Calculated properties

At the GGA-PBEsol level, a two-dimensional (2D) nanosheet of VSnS4 (C2/m, No. 12) (thickness of 2 layers) shows a magnetization M of 0.11 μB/atom.

At the r2SCAN+rVV10 level, a (11-20)-oriented MgSiN2 surface (R-3m, No. 166) (4.2 Å thick film) shows an electron affinity (EA) of 3.31 eV.

At the PBE+D3(BJ) level, a sheet of Ge2RhVTe6 (R3) (2 layers) shows a magnetization M of 0.20 μB/atom.

According to GGA-PBEsol, the (010) surface of InAlN2 (Pna21) (6.6 Å film) has an electron affinity (EA) of 4.30 eV.